Calculated properties

## TaMo5 intermetallic in P2/m, +1% [100] uniaxial strain
EAM (force field) results
remark: without LO-TO splitting
highest optical phonon frequency at Γ: 274 cm^-1

## Hf2CuGe (hafnium copper germanide) in P4/mmm
r²SCAN results
remark: without LO-TO splitting
highest optical phonon frequency at Γ: 212 cm^-1